Calculations on the (010) surface plane of orthorhombic ZnCd₂S₃ [No. 44] (top layer CdS, then ZnS) with r²SCAN yield a direction-averaged surface stress (tensile positive) of 0.2 N/m.

Calculations on the (101) surface plane of monoclinic Cd₂Mg₂TeSe₃ [No. 5] (top layer Mg, then Cd₂TeSe₃) with r²SCAN+rVV10 yield a direction-averaged surface stress (tensile positive) of 0.2 N/m.